At the HSE06 level, monoclinic Si(OH)F3 (Pc) shows a calculated Eg of 9.63 eV. According to r²SCAN+rVV10, rhombohedral ScHfI6 (R-3) has a calculated Eg of 0.00 eV.